Computed values

Nb2WTiO8 in Pm, under biaxial strain of +1.6% in the (001) plane / r²SCAN / lattice constant a: 4.927 Å / lattice parameter b: 2.930 Å / lattice parameter c: 9.511 Å / calculated density: 6.598 g/cm³ / mean nearest-neighbor separation: 1.989 Å / shortest Ti nearest-neighbour distance: 1.951 Å
Rb2K2V5O12 in P-3m1 / r²SCAN / maximum site-projected spin moment: 2.180 μB
Sb2SeTe2, 2D form, in-plane strain: +4.8%, biaxial / WC / wavenumber of the lowest-lying optical phonon at the Brillouin zone centre (negative if imaginary): 46.07 cm⁻¹
Ga2AlBN4 in P3m1, at 8 gigapascals / PBEsol / computed minimum direct band gap: 3.234 eV